ordered Mg0.5Cd0.5S (#156)
functional: DD-r²SCANH
calculated energy gap: 3.83 eV

monoclinic benzene (C6H6), pressurized to 1 GPa
functional: rVV10
lowest optical phonon frequency at Γ (imaginary shown as negative): 48.94 cm⁻¹

Nb3TiC2Ge2 (#156)
functional: DFT (PBEsol)
E_f: -0.70 eV per atom

Cu6PbWTe8 (F-43m)
functional: PET-OMAD-S (machine-learned potential)
B0: 39 GPa

W2N3Br3 (Pm)
functional: rev-vdW-DF2
volume per atom: 19.2 Å³ per atom

Mn3Pd5 (#123), without spin polarization
functional: DFT-LDA
electronic DOS in a window of about ±0.4 eV centered on the Fermi energy: 1.677 states/eV per atom

Ag2Sn3 (P63/mmc)
functional: GAM
electronic DOS in a window of about ±0.2 eV centered on the Fermi energy: 0.446 states/eV per atom

C6H12S2 (#2), pressurized to 1.5 GPa
functional: MS1
calculated energy gap: 2.56 eV

SrAg2S2 (#141)
functional: LAK
calculated direct gap Eg,dir: 2.732 eV

ordered Cd0.25Zn0.75S (#115)
functional: Stillinger-Weber (force field)
C44: 26.03 GPa
Poisson's ratio (Hill): 0.337
speed of sound (longitudinal, polycrystalline): 5.095 km/s
S-wave velocity of the polycrystalline material: 2.526 km/s
θD from the mean sound velocity: 306.2 K

SbS (P63mc)
functional: DFT-LDA
ΔE relative to P-3m1: 390.5 meV/atom

Li3N (P6/mmm), +2% biaxial strain in the (0001) plane, other dimensions held
functional: AM05
E_strain: 3.790 meV/atom
half-trace of the in-plane stress tensor (compression negative): 2.759 GPa

TaW2S4Se2 (#8), +2.25% [100]/[010] shear strain
functional: rev-vdW-DF2
average distance from each atom to its closest neighbor: 2.449 Å
minimum distance from W to its nearest neighbors: 2.402 Å
maximum distance from W to its first-shell neighbors: 2.558 Å

TlTe (#140)
functional: r2SCAN meta-GGA
density: 8.026 g/cc
average distance from each atom to its closest neighbor: 3.097 Å
lattice parameter along the a axis: 8.623 Å
c: 7.390 Å
mean Te-site bond distance (CN = 2): 2.911 Å
experimental value: TlTe (tetragonal, I4/mcm): density = 8.42 g/cm³

As2Se3 (C2/m)
functional: B3LYP
calculated energy gap: 1.50 eV
experimental value: As2Se3 (amorphous): optical gap = 1.8 eV (300 K, optical absorption)

LiCo2IO6 (R3), -0.75% biaxial strain in the (10-10) plane
functional: CHGNet 0.3.0 (machine-learned potential)
remark: doubtful: the cells may differ in a second way, such as a distortion that only some of them made, so their differences needn't come from the stated change
E_strain: 0.638 meV/atom
half-trace of the in-plane stress tensor (compression negative): -1.297 GPa

MoSeTe (Cm), -1.5% biaxial strain in the (100) plane
functional: DFT-LDA
E_strain: 6.189 meV/atom
half-trace of the in-plane stress tensor (compression negative): -3.029 GPa

FeCo2B (#62), biaxial ε∥ = +1.2%, (010) plane
functional: DFT (PBEsol)
volume per atom: 9.2 Å³ per atom

CoNi4Al5 (P3m1)
functional: PBEsol+DMFT
maximum long-time d-shell magnetic moment in the paramagnetic phase: 0.544 μB
maximum equal-time d-shell moment: 1.508 μB
quasiparticle mass enhancement: 1.587

KNaZnCdBiSb (#156)
functional: PET-OMAD-S (machine-learned potential)
C44: 12.29 GPa
Poisson's ratio (Hill): 0.268
speed of sound (longitudinal, polycrystalline): 2.707 km/s
S-wave velocity of the polycrystalline material: 1.524 km/s
θD from the mean sound velocity: 164.2 K

TaPt2Cu (P4/mmm)
functional: PET-OMat-S (machine-learned potential)
lowest optical phonon frequency at Γ (imaginary shown as negative): 85.56 cm⁻¹

PbZrSn2O7 (#11)
functional: r2SCAN meta-GGA
me*: 0.76 m0

Ti2Cu3 (#129), +3.6% (001) biaxial strain, out-of-plane dimension fixed
functional: HLE17
calculated energy gap: 0.00 eV

Ga2SbPAs2 (P3m1)
functional: HSE06 hybrid DFT
calculated energy gap: 0.00 eV